cubic K2SeBr6 (space group Fm-3m, No. 225), +2% uniaxial strain along [110], other dimensions held / LDA (remark: doubtful) / conduction-band effective mass 0.27 m₀
hexagonal Na2S (space group P63/mmc, No. 194), at 8 GPa / WC / conduction-band effective mass 0.25 m₀
1T-HfSe2 (space group P-3m1, No. 164) / rev-vdW-DF2 / conduction-band effective mass 0.42 m₀
orthorhombic Bi2Se3 (space group Pnma, No. 62), at 3 GPa / r²SCAN+rVV10 / conduction-band effective mass 0.28 m₀ [lab value: Bi2Se3 (trigonal, R-3m) at ambient pressure: electron mass = 0.15 m_e (density-of-states)]
MgB2Br8 (space group P-3m1) / PBE+D3(BJ) / conduction-band effective mass 0.57 m₀
tetragonal BAlN2 (space group P-4m2, No. 115), -1.5% biaxial strain in the (001) plane, other dimensions held / LDA / conduction-band effective mass 0.42 m₀
tetragonal Ca2SrF6 (space group I4/mmm, No. 139), +2% biaxial strain in the (001) plane / r²SCAN+D3(BJ) / conduction-band effective mass 0.58 m₀
orthorhombic Zn3Te2S (space group Cmc21, No. 36) / PBEsol / conduction-band effective mass 0.11 m₀
ilmenite NiTiO3 (space group R-3), +2.4% uniaxial strain along [1-100] / PBE (remark: doubtful) / conduction-band effective mass 2.55 m₀
ZrO2 (space group P42/nmc), -2.4% biaxial strain in the (110) plane / revPBE / conduction-band effective mass 0.77 m₀
Zr3PtS8 (space group R-3m) / GLLB-SC / conduction-band effective mass 0.44 m₀
CsI (space group Fm-3m) / PBE / conduction-band effective mass 0.34 m₀ [lab value: CsI (CsCl type, Pm-3m): electron mass = 0.42 m_e (band mass, not polaron mass)]
As2Te3, sheet, +2.4% biaxial strain in its plane / PBE / conduction-band effective mass 0.10 m₀
orthorhombic Mo3WS8 (space group Pmm2, No. 25), +1.5% biaxial strain in the (010) plane, other dimensions held / r²SCAN+D3(BJ) / conduction-band effective mass 0.60 m₀
rhombohedral Nb2LiKO6 (space group R3, No. 146) / WC (remark: doubtful) / conduction-band effective mass 2.46 m₀
monoclinic Na2H3CO4F (space group P21/m, No. 11), -1% biaxial strain in the (010) plane / PBE+D3(BJ) / conduction-band effective mass 0.59 m₀
defect chalcopyrite Ga2ZnS4 (space group I-4, No. 82), +2% biaxial strain in the (001) plane / PBE / conduction-band effective mass 0.22 m₀
thortveitite-type Lu2Si2O7, +3% biaxial strain in the (001) plane / PBE / conduction-band effective mass 0.47 m₀
trigonal SnSi3O8 (space group P3m1, No. 156) / PBEsol / conduction-band effective mass 0.76 m₀
SiGe5N8 (space group I-4) / r2SCAN / conduction-band effective mass 0.24 m₀
orthorhombic Hf3SiO8 (space group Immm, No. 71), -1.5% biaxial strain in the (100) plane / r2SCAN / conduction-band effective mass 0.98 m₀
orthorhombic RbCsSiBrI5 (space group Imm2, No. 44), +2.4% biaxial strain in the (001) plane, other dimensions held / PBEsol / conduction-band effective mass 0.29 m₀
tetragonal CdSnO2 (space group P4mm, No. 99) / PBE+D3(BJ) / conduction-band effective mass 0.37 m₀
orthorhombic TaInO4 (space group Cmmm, No. 65), on the lattice of InVO4 / PBEsol / conduction-band effective mass 0.73 m₀